1. Sc$_{4}$Ru$_{2}$RhSn (space group R$\bar{3}$m, #166): DFT-r2SCAN reflectance (λ = 450 nm) 40 %, reflectance (λ = 550 nm) 40 %, reflectance (λ = 633 nm) 47 %, reflectance (λ = 650 nm) 49 %
2. La$_{5}$Ru$_{2}$In (space group I4/mcm, #140): DFT-r2SCAN La 5d projected DOS at the Fermi level (states/eV per La atom) 0.97, La 4f projected DOS at the Fermi level (states/eV per La atom) 0.099, Ru 4d projected DOS at the Fermi level (states/eV per Ru atom) 0.33, In 5s projected DOS at the Fermi level (states/eV per In atom) 0.031, In 5p projected DOS at the Fermi level (states/eV per In atom) 0.61
3. Mg$_{7}$Au$_{2}$ (space group P$\bar{3}$m1, #164): DFT-r2SCAN C$_{abs}$/V of a small sphere in water (400–700 nm) 11 μm²/μm³, C$_{abs}$/V of a small sphere in water (700–1350 nm) 2.3 μm²/μm³
4. LaMg$_{2}$Al$_{9}$ (space group R$\bar{3}$m, #166): DFT-r2SCAN interband ε$_{2}$ at 0.5 eV 134, interband ε$_{2}$ at 0.75 eV 109, interband ε$_{2}$ at 1 eV 75, interband ε$_{2}$ at 1.25 eV 52, interband ε$_{2}$ at 1.5 eV 42, interband ε$_{2}$ at 2 eV 28